Computed values

According to PET-OMAD-S (machine-learned potential), ZrVInC [#164] has a lowest optical phonon at the zone centre (negative if imaginary) of 64.11 cm⁻¹.
At the HSE12s level, NbIn₃ [#69] shows a calculated band gap of 0.00 eV.
According to PBEsol, Sc₃SeTe₂ [#71] has a volume of 22.9 Å³ per atom.
At the PBEsol level, PbBiVO₅ [#2] (at 2.5 GPa) shows a change in volume of -6.288 %.
At the PBEsol level, Ba₄Sc₄As₃P [#107] shows a bulk modulus of 24 GPa.
At the HSE12s+SOC level, TaNb₃Se₂ [#99] (+1.5% biaxial strain in the (001) plane) shows a density of states within about 0.2 eV of the Fermi level of 0.492 states/eV per atom.
According to HSE06, RhNi₂Mg₃ [#123] (remark: without LO-TO splitting) has a top optical phonon of 324 cm⁻¹.
According to LDA, PtNiSe4 [C2/m] has a volume of 18.1 Å³ per atom.
According to r2SCAN, TiMo₂N [#129] has a density of 8.252 g/cm³, a mean distance to the nearest neighbour of 2.202 Å, a lattice constant a of 3.078 Å, a lattice constant c of 10.78 Å and a mean distance from the Mo site to its first shell of neighbours of 2.791 Å.
At the r2SCAN+D3(BJ) level, HfTiS₄ [#164] (+3.6% biaxial strain in the (0001) plane, other dimensions held) shows an energy relative to the unstrained cell of 27.67 meV/atom and a mean in-plane stress, positive in tension of 5.755 GPa.
According to LDA, NbWO₄ [#10] (remark: doubtful: it includes the strain energy of another functional's geometry) has an energy of formation of -2.17 eV per atom.
According to LDA, AgAl₇ [#10] has a volume of 15.8 Å³ per atom.